Within HSE06 + spin-orbit coupling, the AlGaN (62.5% Al)/AlGaN (50% Al) interface (substrate: AlN(0001)) (remark: this method failed a lab check: barrier for holes) is found to have a hole barrier from the first layer into the second of -0.122 eV.
Within a dielectric-dependent hybrid + spin-orbit coupling, the β-Ga2O3/β-(Al0.625Ga0.375)2O3 interface (substrate: β-AlGaO3(010)) (remark: this method failed a lab check: barrier for holes) is found to have a hole barrier from the first layer into the second of 0.0816 eV.
Within HSE06 + spin-orbit coupling, In0.75Al0.1875Ga0.0625P/Zn0.3125Cd0.6875S on GaAs(110) is found to have a hole barrier from the first layer into the second of 0.986 eV, a theoretical first layer's gap of 1.89 eV and a theoretical second layer's gap of 2.36 eV.
the GaAsSb (6.25% Sb)/GeSn (12.5% Sn) interface (substrate: GaAs(110)) was studied in HSE06 + spin-orbit coupling, where its hole barrier from the first layer into the second equals -0.731 eV, its theoretical first layer's gap equals 1.15 eV and its theoretical second layer's gap equals 0.268 eV.
Within HSE06 + spin-orbit coupling, Ge0.875Sn0.125/Si0.625Ge0.28125Sn0.09375 on Ge0.9Sn0.1(001) is found to have a hole barrier from the first layer into the second of 0.390 eV and a theoretical first layer's gap of 0.280 eV.
Within HSE06 + spin-orbit coupling, the In0.1875Al0.1875Ga0.625As/MgS interface (substrate: In0.1875Al0.1875Ga0.625As(110)) is found to have a hole barrier from the first layer into the second of 2.51 eV, a theoretical first layer's gap of 1.27 eV and a theoretical second layer's gap of 4.35 eV.
Within HSE06 + spin-orbit coupling, the CdZnO (18.75% Cd)/CdZnO (25% Cd) interface (substrate: Cd0.1875Zn0.8125O(0001)) (remark: this method failed a lab check: barrier for holes) is found to have a hole barrier from the first layer into the second of 0.0265 eV.
PbSnO3/YGa0.25In0.75O3 on PbSnO3(001) was studied in a dielectric-dependent hybrid + spin-orbit coupling, where its hole barrier from the first layer into the second equals 0.603 eV, its theoretical first layer's gap equals 3.00 eV and its theoretical second layer's gap equals 4.80 eV.